DFT results

r2SCAN molecular dynamics predicts that the recoil ejection of SiHF from the surface of (100)-oriented Si (2×1 reconstruction, starting termination of one H per dimer atom, subsequent HF uptake of 0.8 nm⁻²) (single trajectory, recoil energy 6.135 eV, whole SiHF group kicked along the outward surface normal, 2 Si–Si bonds to the surface, group's Si atom 1.34 Å below the topmost atom, 1.18 nm² cell, 0 K) has a magnetic moment enclosed by the atom-centred spheres of the SiHF at a simulation time of 11.8 fs of 0.00 μ_B, a magnetic moment enclosed by the atom-centred spheres of the SiHF at a simulation time of 22.3 fs of 0.00 μ_B, a magnetic moment enclosed by the atom-centred spheres of the SiHF at a simulation time of 37.3 fs of 0.00 μ_B, a magnetic moment enclosed by the atom-centred spheres of the SiHF at a simulation time of 61.3 fs of 0.25 μ_B, a magnetic moment enclosed by the atom-centred spheres of the SiHF at a simulation time of 106.3 fs of 0.00 μ_B and a magnetic moment enclosed by the atom-centred spheres of the SiHF at a simulation time of 157.3 fs of 0.00 μ_B.
B2GP-PLYP-D3(BJ)//ωB97X-D3(BJ) gives the gas-phase ion-pair process e⁻ + Ga(OH)2 → Ga(OH)⁺ + OH⁻ + e⁻ (remark: not checked against measurements) a minimum energy thermochemically required for the reaction at 0 K of 9.99 eV.
transition-state theory on r2SCAN+rVV10 predicts that trichloro(cyclopentadienyl)hafnium adsorbed on amorphous WO3 with 4.1 OH per nm² (a model of tungsten's native oxide) (1.46 nm² cell, gas at 10 Pa) (remark: not checked against measurements; one patch of a glass that a learned potential made) has a log10 θ_eq of the intact molecule at 250 °C, neglecting reactions of -3.3.
scalar-relativistic r2SCAN predicts that an isolated pair of neutral La and Hf atoms (lowest electronic state found, spin-unrestricted) has an expectation value of the S² operator with the atoms 0.4 Å apart of 0.75, an expectation value of the S² operator with the atoms 0.45 Å apart of 0.75, an expectation value of the S² operator with the atoms 0.5 Å apart of 0.75, an expectation value of the S² operator with the atoms 0.6 Å apart of 0.75, an expectation value of the S² operator with the atoms 0.7 Å apart of 1.79 and an expectation value of the S² operator with the atoms 0.8 Å apart of 0.98.
r2SCAN ΔSCF on r2SCAN+rVV10 geometries gives a C atom (in C5H13O2Si; bonded to 3 H and O; one of 2 alike) of the adsorbed product of the step O-H* + Si(nPr)(OMe)3 → O-Si(nPr)(OMe)2* + MeOH on OH-terminated m-HfO2(-111) (terminal OH: 2.3 nm⁻², bridging OH: 2.3 nm⁻²) (adsorbed at an areal density of 0.76/nm²) (remark: its lab check passed, but had no case like this; the product may have lower forms) a C 1s BE (vs. E_vac of the adsorbate-free surface, one-point calibration to experiment) of 291.28 eV.
DFT (LDA) gives a perovskite cell of 8 BaTiO3 units with 4 of its titanium atoms replaced by hafnium (one SQS realization, cell and ions fully relaxed at 0 GPa, Cc, axes a_pc ≤ b_pc ≤ c_pc) (remark: not checked against measurements) an a-axis lattice constant of 4.044 Å, a b of 4.046 Å, a lattice constant c of 4.046 Å, a cell volume per formula unit of 66.21 Å3 and a mean interoctahedral B–X–B bond angle of 175.9 degrees.
r2SCAN+rVV10 predicts that an F atom (bonded to Si of the surface) of reacted GeF4 (split into F3GeHO (with OH from the slab, with no bond to the surface) and F (on Si)) on α-cristobalite SiO2(101) slab with single (Q3) silanols at a coverage of 4.9 nm⁻² (adsorbed at an areal density of 0.61/nm²) (remark: other products may be lower) has a d(F–Si_surf) of 1.59 Å and a perpendicular height above the outermost heavy atom of the adsorbate-free substrate of -0.4 Å.
hybrid DFT (HSE06) predicts that an N atom (bonded to 2 Si at 1.72 Å and 1 Ga at 1.89 Å; 4.9 Å from the defect's centre; 1.1 Å into the amorphous Si3N4 from the interface at the metal face (0001) of Al0.25Ga0.75N) at interstitial H (charge -1; 4.9 Å into the amorphous Si3N4 from the interface at the metal face (0001) of Al0.25Ga0.75N) in a stack of Si3N4 on polar Al0.25Ga0.75N surfaces (remark: one small model of the interface) has a ground-state intrinsic atomic orbital charge q_IAO of N of -1.07 e.
LAK on r2SCAN geometries predicts that an O atom (bonded to 2 In and 1 Ga; 3.50 Å from the defect) at an O vacancy (charge 0; the missing O was bonded to 1 In and 3 Ga; nearest metals Ga at 1.3 Å, In at 2.2 Å, Ga at 2.4 Å, Ga at 3.0 Å and In at 3.5 Å) in amorphous In-Ga-O with In:Ga = 1:5 (remark: such values missed their lab check; a learned potential made the glass) has a ¹⁷O QCC (C_Q) of 4.09 MHz.
rev-vdW-DF2 predicts that CHCHCHC on Si-terminated HfSi(210) (b < c < a setting) has a d_min(C–Hf), adsorbate C to surface Hf of 2.08 Å, a d_min(C–Si), adsorbate C to surface Si of 1.90 Å, a d_min(H–Hf), adsorbate H to surface Hf of 2.25 Å, a longest C–C bond in the adsorbed species of 1.43 Å and a length of the longest C-H bond within the adsorbed species of 1.12 Å.
optB88-vdW on rev-vdW-DF2 geometries predicts that an ordered monolayer of the phosphonic acid C12H27O3P (R-PO(OH)2 → RPO3* + H2, R = dodecyl) on bare Mo(110) (4.09 molecules per nm², 2 per cell) (remark: not checked against measurements; noisy by about 0.05 eV) has a work function of the unfunctionalized surface of 4.85 eV.
r2SCAN+rVV10 predicts that perovskite-type SrTiO3 in which lanthanum replaces 1 of the strontium atoms and aluminum replaces 1 of the titanium atoms in 4 formula units (lowest-energy ordering found, film strained 0% biaxially in the (001) plane, symmetry P1, pseudocubic axes chosen so that a ≤ b) (remark: not checked against measurements; for one orientation of the dopants; from finite fields, so perhaps 2-3% low) has an a-axis high-frequency permittivity ε_∞ of 5.06, an ε_∞ along b of 5.15 and a high-frequency dielectric constant along c of 5.12.
DFT (r2SCAN) gives a molybdenum dopant on an aluminum site (MoAl) in wurtzite AlN (most stable configuration of each charge state) (remark: the spin is unsure; not checked against measurements) a V_rel (q = 0) of 5.6 Å3, a biaxial strain coefficient of the formation energy, (001) plane, tensile strain positive, charge state q = 0 of -192 meV/%, a minimum ∂E_form/∂ε over orientations, uniaxial tension along [100] with lateral relaxation, charge state 0 of -82 meV/% and a maximum ∂E_form/∂ε over orientations, uniaxial tension along [100] with lateral relaxation, charge state 0 of -62 meV/%.
r2SCAN ΔSCF gives a Ga atom (with a share of the trapped electrons; neighbours O at 1.89, 1.91 and 1.94 Å; nearest metal Zn at 2.70 Å; 1.74 Å from the defect) at an O vacancy (charge 0; the missing O was bonded to 2 In, 1 Ga and 1 Zn; nearest metals Zn at 1.7 Å, Ga at 1.7 Å, In at 2.6 Å, In at 3.0 Å and In at 3.7 Å) in In-Ga-Zn oxide (amorphous, 3:2:1 metal atomic ratio) (remark: not checked against measurements; a learned potential made the glass) a Ga 2p XPS binding energy shift vs. the mean over Ga atoms in the defect-free film of -0.72 eV.
DFT-PBEsol gives tetragonal (P42/nmc) HfO2 with Ce on 12.5% of the cation sites (clamped to the polar phase's (111) plane at 0% biaxial strain, in its own lowest orientation, one quasi-random Hf28Ce4O64 cell) (remark: not checked against measurements; the tetragonal cell is distorted, and is tetragonal only on average) a short lattice constant of the pseudocubic cell of 5.112 Å, a median of the three pseudocubic lattice parameters of 5.126 Å and a pseudocubic long-axis length of 5.179 Å.
HSE06 ΔSCF gives the mean line of the regular Si atoms inside the amorphous SiO2 in a stack of amorphous La2O3 on amorphous SiO2 (remark: one small model of the interface) a Si 2p peak position (binding energy, amorphous La2O3 VBM at zero, calibrated to one experimental peak) of 101.71 eV.
hybrid DFT (HSE06) predicts that substitutional hydrogen on an oxygen site, H_O, in amorphous indium gallium zinc oxide (In:Ga:Zn = 5:1:6) (E_F = E_C, with ½O2 and ½H2 as reference states) (remark: a learned potential made the glass; not checked against measurements; some of its traps are shallow in r2SCAN, and may ionise in a larger cell) has a standard deviation of the site-dependent formation energy for the charge state q = -1 of 0.67 eV.
DFT (r2SCAN) gives a silicon dopant on an arsenic site (SiAs) in ZB GaAs (charge -1, Td symmetry, local vibrational mode: the only one, 3-fold degenerate) a harmonic frequency of 394 cm⁻¹, a harmonic vibrational frequency (64-site supercell, single k-point) of 398 cm⁻¹ and a harmonic wavenumber for ²⁸Si → ³⁰Si isotopic substitution at the Si atom of the defect of 383 cm⁻¹.
B3LYP-D4/C-PCM with no outer waters gives [Zr(C2H4NO2)(OH)4]− in water (distorted octahedral, singlet, ligand bound by 1 amine N and 1 carboxyl O; ligand, in any protonation state: glycinate) a bond distance d(O–H) for the H with the most positive atomic charge of 0.967 Å, a ZPE correction of 307.5 kJ/mol and a CN_Zr of 6.
CCSD(T)//ωB97X-D3(BJ) gives electron-impact production of B⁺ from gaseous BN with neutral N and 2 free electrons in the final state (parent molecule: boron mononitride) (remark: not checked against measurements) a minimum energy thermochemically required for the reaction at 0 K of 12.56 eV.
r2SCAN molecular dynamics predicts that one impact of a neutral 8 eV He atom on adsorbate-free W(100) (normal incidence, impact parameters 1.65 and 1.80 Å to two top-layer W atoms, slab at 0 K, depth measured from the topmost host atom, positive inward) (remark: one trajectory, not a mean) has a projectile's kinetic energy 0.7 fs into the simulation of 7.93 eV, a projectile's kinetic energy 4 fs into the simulation of 7.74 eV, a projectile's kinetic energy 7.4 fs into the simulation of 7.28 eV, a projectile's kinetic energy 11 fs into the simulation of 6.25 eV, a projectile's kinetic energy 15 fs into the simulation of 4.16 eV and a projectile's kinetic energy 21.4 fs into the simulation of 0.54 eV.
rev-vdW-DF2 predicts that H loss from cyclo[CH2CH2CH2CH2CH]* to the surface, giving cyclo[CH2CH2CH2CHCH]* + H*, on Ir(111) (remark: not checked against measurements) has an energy of reaction with all species adsorbed separately of -0.43 eV.
DFT (r2SCAN) gives a phosphorus dopant on a sulfur site (PS) in cubic ZnS (most stable configuration of each charge state) (remark: not checked against measurements) a V_rel (q = 0) of 1.5 Å3, a biaxial strain coefficient of the formation energy, (001) plane, tensile strain positive, charge state q = 0 of -6 meV/%, a minimum ∂E_form/∂ε over orientations, uniaxial tension along [110] with lateral relaxation, charge state 0 of -3 meV/% and a maximum ∂E_form/∂ε over orientations, uniaxial tension along [110] with lateral relaxation, charge state 0 of -3 meV/%.
transition-state theory on HSE06-D3(BJ)//r2SCAN+rVV10 gives HfCl4 adsorbed on 2×1 reconstruction of the Si0.5Ge0.5 (100) surface terminated with one hydrogen per dimerized atom (in-plane cell area 1.22 nm²) (remark: not checked against measurements; one random arrangement of the alloy) a molecular desorption activation energy from the local Arrhenius slope at 250 °C of 0.64 eV, a log10 k_des (k_des in s⁻¹) for desorption of the intact molecule at 150 °C of 8.6, a log10 k_des (k_des in s⁻¹) for desorption of the intact molecule at 250 °C of 10.1, a log10 k_des (k_des in s⁻¹) for desorption of the intact molecule at 350 °C of 11.1 and a log10 k_des (k_des in s⁻¹) for desorption of the intact molecule at 450 °C of 11.8.
r2SCAN-D4/SMD//B3LYP-D4 gives the aqueous cleavage of the Si-Cl bond of Si(SiH3)3-Cl (a cluster model of silicon after a halogen's etch) by water (helped by NH4⁺) (extra explicit H2O: 3, etchant: 1 mol/L, pathway: direct, no adduct) (remark: this method missed its lab check) a Gibbs free energy of the reactant complex relative to the separated reactants at 25 °C of 30.8 kJ/mol, a Gibbs energy of activation Δ‡G at 25 °C referenced to the separated reactants (Si–O bond making, Si–Cl bond breaking, hydrogen transfer) of 43.9 kJ/mol and a relative Gibbs energy of the post-reaction complex (25 °C, separated reactants as zero) of 7.2 kJ/mol.
DFT-PBEsol gives the Σ3 (111)[1-10] symmetric tilt CSL boundary in CsCl-type NiAl with Ni substituted by W (one segregated atom for every 0.57 nm² of boundary) (remark: not checked against measurements) a minimum segregation energy over all sites, relative to a substitutional site in bulk NiAl (negative if bound) of -0.50 eV.
PBE0-D3(BJ) gives the gas-phase reaction Al(N(CH3)2)2(MeCp) → AlH(N(CH3)2)(MeCp) + CH3NCH2 (remark: not checked against measurements) an enthalpy of reaction at 298 K of 152.6 kJ/mol and a reaction entropy at 298 K and 1 bar of 171 J/(mol K).
HSE06 (relaxed in HSE06) gives one F atom replacing one O atom in amorphous In-Ga-Zn oxide (In:Ga:Zn atomic ratio 2:3:1) (O site, originally CN = 3 with r(O–Ga) = 1.84, 1.87 Å and r(O–In) = 2.07 Å, E_C − E_F = 0, w.r.t. ½F2 and ½O2) (remark: a learned potential made the glass; not checked against measurements; one site in one model; the glass itself moved as HSE06 relaxed it) a defect formation energy E^f[X^q] for q = +1 of -0.27 eV.
RPBE on r2SCAN+rVV10 geometries predicts that one Ru atom on suspended single-layer 1H-WS2 with a pair of neighbouring V_S in the upper face (remark: the same calculation in r2SCAN+rVV10 missed its lab check) has a −ΔE_ads at the most stable site, relative to the free atom of 4.25 eV, a saddle-point energy for permeation relative to the free atom of -0.56 eV, an energy at the most stable site relative to an adatom on the pristine sheet of -2.32 eV and a transition-state energy for passing through the sheet, relative to an adatom on the pristine sheet of 1.37 eV.
DFT (r2SCAN) gives Hf0.5Zr0.5O2 (polar orthorhombic, Pca2_1) co-doped with Y on 12.5% and Ge on 6.25% of cation sites, with charge-compensating vacancies on 3.12% of the O sublattice (zero external stress, one Hf13Zr13Y4Ge2O62 SQS supercell, one domain, index 1 for the long axis and 3 for the polar axis, pointing along P relative to fluorite) (remark: not checked against measurements; functionals disagree widely) a piezoelectric modulus e33 of -1.01 C m⁻².
LAK on r2SCAN geometries gives SnO2 (P42/mnm) with Ce on 4.17% of the Sn sites (1.1×10²¹ cm⁻³) (periodic array of neutral dopants, at the undoped r2SCAN lattice, no spin-orbit coupling) (remark: not checked against measurements) a ΔE_V on doping (host-core aligned) of -0.010 eV, an unfolded weight at the valence band edge E_v of 98 %, a Ce share of the VB edge of 0.0 %, a ΔE_C on doping (host-core aligned) of 0.245 eV, a fraction of spectral weight preserved at the conduction band edge of 90 % and a proportion of the CBM wavefunction residing on Ce of 0.3 %.
r2SCAN with a full core hole predicts that an O atom (neighbours Ga at 1.83 Å (which has 4 O), Zn at 1.98 Å (4 O), In at 2.18 Å (3 O); 3.72 Å from the defect) at an O vacancy (charge 0; the missing O was bonded to 3 In; nearest metals In at 1.9 Å, In at 2.0 Å, In at 3.0 Å, Zn at 3.3 Å and In at 3.6 Å) in underdense amorphous InGaZnO4 of density 4.75 g/cm³ (remark: such values missed their lab check; a learned potential made the glass) has an O K-edge onset energy relative to that of the same atom in the defect-free cell of -0.16 eV and a ΔE_centroid (O K-edge XAS, relative to the same atom without the defect) of -0.10 eV.